Calculated properties

With r²SCAN with HSE06 band edges, we obtain for O on P's site in Sr3P14 (P21/c) (site 4e at 0.25 0.0 0.68) a number of singly occupied orbitals in the +1 charge state of 0.00, a number of singly occupied orbitals in the 0 charge state of 1, a number of singly occupied orbitals in the -1 charge state of 0.00, a number of singly occupied orbitals in the -2 charge state of 1 and a number of singly occupied orbitals in the -3 charge state of 0.00.
With r²SCAN+rVV10 with HSE06 band edges, we obtain for a Sc_Hf center in HfI4 (C2/c) (remark: further charges may be stable) a number of singly occupied orbitals in the 0 charge state of 1 and a number of singly occupied orbitals in the -1 charge state of 0.00.
With r²SCAN with HSE06 band edges, we obtain for a V_F center in ScBa2O3F (I4mm) a number of singly occupied orbitals in the +1 charge state of 0.00, a number of singly occupied orbitals in the 0 charge state of 1 and a number of singly occupied orbitals in the -1 charge state of 0.00.
With r²SCAN with HSE06 band edges, we obtain for an Al_Ti center in TiMg4N4 (P-1) (remark: further charges may be stable) a number of singly occupied orbitals in the 0 charge state of 1 and a number of singly occupied orbitals in the -1 charge state of 0.00.